{"compound": "La2Ir4Sn3Ge", "space_group": "P-4m2", "system": "Mössbauer hyperfine parameters of 193Ir", "method": "r2SCAN", "average isomer shift relative to Ir metal [mm/s]": -0.18}
{"compound": "Sr2CaPt4Ga3", "space_group": "P-4m2", "method": "r2SCAN", "average Bader volume of Sr [Å^3]": 18.5, "average Bader volume of Ca [Å^3]": 12.9, "average Bader volume of Pt [Å^3]": 27.9, "average Bader volume of Ga [Å^3]": 16.7}
{"compound": "C14H22O8P2S2", "space_group": "P-1", "method": "HSE06", "calculated band gap E_g [eV]": 3.90}
{"compound": "Rb2PbPaSe4", "space_group": "P2/m", "method": "r2SCAN+rVV10", "volume [Å³ per atom]": 32.3}
{"compound": "NaFe2I2Br6", "space_group": "P-1", "method": "r2SCAN+U+rVV10 shifted to the HSE06 gap", "long-wavelength limit of the optical refractive index n_∞": 2.04, "electronic dielectric constant": 4.18, "index of refraction n for 589 nm light": 2.42, "long-wavelength refractive-index anisotropy": 0.293, "birefringence Δn at 589 nm": 0.695, "direct absorption onset at α = 1 μm⁻¹ [eV]": 1.52}
{"compound": "Ce3Au6Sn5", "space_group": "Pmmn", "method": "r2SCAN", "μ_0M_s [T]": 0.041, "spin polarization at E_F [%]": 3}
{"compound": "V3(P2S6)2", "space_group": "C2", "method": "r2SCAN+rVV10", "net magnetic moment μ [μ_B/atom]": 0.06}
{"compound": "Hf4IrCu", "space_group": "Cmmm", "method": "r2SCAN", "Im ε_inter at ħω = 0.5 eV": 70, "Im ε_inter at ħω = 0.75 eV": 64, "Im ε_inter at ħω = 1 eV": 43, "Im ε_inter at ħω = 1.25 eV": 38, "Im ε_inter at ħω = 1.5 eV": 28, "Im ε_inter at ħω = 2 eV": 22}